Computed values

r²SCAN run on B1 H1 O2 (space group P212121), (001)-oriented surface finished: surface energy per unit area = 0.35 J m-2
DD-r2SCANH run on ramsdellite TiO2 finished: lowest direct band-to-band transition energy minus band gap in DD-r2SCANH = 0.14 eV
r²SCAN run on PdHf2O5 (space group P21/c) finished: crystallographic density Dx = 9.46 g cm⁻³, energy relative to competing phases = 156 meV atom⁻¹, cohesive energy (E_coh) = 6.72 eV per atom
r²SCAN run on Ti15MnC15H (space group R-3m) finished: formation energy per atom = -0.89 eV per atom
r²SCAN run on Si3 Ti2 Y2 (space group Pnma), spin-unpolarized finished: formation energy per atom = -0.80 eV per atom
r2SCAN+rVV10 run on Cd2 Ga3 P3 Se2 (space group Cmc21) finished: formation energy per atom = -0.56 eV per atom
r²SCAN run on CuZrO3 (space group P21) finished: theoretical VBM–CBM gap = 0.96 eV
r²SCAN run on Cu1 Ni1 V2 (space group Ama2) finished: maximum magnetic moment on an individual atom = 1.07 μ_B, saturation magnetisation μ_0M_s = 0.32 T, magnitude of the spin polarisation of the Fermi-level density of states = 30 %, energy of the lowest non-ferromagnetic order relative to the ferromagnetic state = 10.1 meV per magnetic atom
r2SCANh run on Ga1 O6 Sb1 Ti1 (space group P-421m) finished: formation energy per atom = -2.30 eV per atom
r²SCAN run on B4 Mn4 Nb1 W2 (space group I4/mmm) finished: crystallographic density Dx = 10.40 g cm⁻³, energy relative to competing phases = 129 meV atom⁻¹, cohesive energy (E_coh) = 5.77 eV per atom, density of states at the Fermi energy = 0.49 per eV per atom
r2SCAN+U run on LuFeO3 (space group R3c) finished: magnetization M = 0.00 μB per atom [experiment: LuFeO3 (orthoferrite, Pnma): saturation moment per atom = 0.0108 μB (in a saturating field, weak ferromagnetic moment of canted antiferromagnet)]
r²SCAN run on PtAu2O5 (space group P2/m) (remark: the magnetic order is undecided) finished: magnetization M = 0.07 μB per atom
r2SCAN+rVV10 run on Al2 S6 Ta1 Zn1 (space group P21/c) finished: magnetization M = 0.00 μB per atom
r2SCAN+U run on Ca1 Mo1 Ni1 O6 (space group P-1) finished: theoretical VBM–CBM gap = 1.39 eV
r²SCAN run on FeGa2Sn (space group P42/mnm) finished: mean atomic volume = 17.7 Å³/atom
r²SCAN run on SrHgPb (space group P63mc) finished: magnetization M = 0.00 μB per atom